formula  space group  system  method  remark  result
Ta$_{2}$ZrMoC$_{2}$  P3m1  lattice parameters set to Ta$_{2}$VMoC$_{2}$ values  GGA-PBEsol  -  density of states within about 0.2 eV of the Fermi level 0.442 states/eV per atom
HgCd$_{2}$S$_{3}$  P6$_{3}$mc  lattice parameters set to HgZn$_{2}$S$_{3}$ values  GLLB-SC  -  theoretical smallest direct gap 1.585 eV
W$_{3}$S$_{4}$Se$_{2}$  -  2D form  r2SCAN meta-GGA  doubtful  electron affinity 3.4 eV
V$_{2}$WC$_{3}$  P$\bar{6}$2c  -  rev-vdW-DF2  -  density of states within about 0.4 eV of the Fermi level 0.771 states/eV per atom
TaNb  Pm$\bar{3}$m  lattice parameters set to TaW values  GGA-PBEsol  -  bulk modulus 245 GPa
ZrScInC  P-6m2  -3% biaxial strain in the (10-10) plane  GGA-PBEsol  -  density of states within about 0.2 eV of the Fermi level 0.590 states/eV per atom; energy relative to the unstrained cell 25.21 meV/atom; mean in-plane stress, positive in tension -7.759 GPa
InGaAl₂O₆  No. 146  R3 order with 25% unlike pairs  PBE0@PBE  -  theoretical band gap 5.7 eV
lead zirconate titanate 50/50  I4mm  uniaxial [001] strain of +2.4%  GGA-PBEsol  -  mean transverse strain -0.585 %
NiCu$_{2}$Al  Cmmm  biaxial ε$_{∥}$ = +1.5%, (010) plane  rev-vdW-DF2  -  density of states within about 0.2 eV of the Fermi level 0.521 states/eV per atom; mean Fermi velocity 4.716 10⁵ m/s
Ca$_{4}$SeTe$_{3}$  P$\bar{4}$m2  -  B3LYP  -  theoretical smallest direct gap 3.818 eV
Ag$_{2}$PbGeSe$_{4}$  I$\bar{4}$  uniaxial [110] strain of +2%  GGA-PBE  -  lattice constant c 12.47 Å; density 5.644 g/cm³; mean distance to the nearest neighbour 2.557 Å; shortest distance from Ag to its first shell of neighbours 2.672 Å; longest distance from Ag to its first shell of neighbours 2.766 Å; mean transverse strain -0.740 %
Ba$_{2}$H$_{3}$NO$_{6}$  P$\bar{6}$2m  lattice parameters set to Sr$_{2}$H$_{3}$NO$_{6}$ values  DFT-LDA  -  electron effective mass 3.32 m_e
Fe$_{2}$Ni  P$\bar{3}$m1  biaxial ε$_{∥}$ = -2%, (0001) plane  GGA-PBE  doubtful: the average over energy may be far from the value at the Fermi level itself, and can even change the other way  density of states within about 0.2 eV of the Fermi level 0.966 states/eV per atom; spin polarisation near the Fermi level -39.06 %
Fe$_{2}$PtPd  P4/mmm  -  MACE-MPA-0 (machine-learned potential)  -  elastic constant C44 99.95 GPa; Poisson's ratio (Hill average) 0.313; longitudinal speed of sound in a polycrystal 4.890 km/s; transverse speed of sound in a polycrystal 2.551 km/s; elastic Debye temperature 352.2 K
Sr3Zr2TiO9  Cmmm  -  r2SCAN+rVV10  -  theoretical band gap 3.0 eV
wurtzite AlP  P63mc  -3.6% biaxial strain in the (11-20) plane, other dimensions held  r2SCAN meta-GGA  without LO-TO splitting  highest zone-center phonon 480 cm-1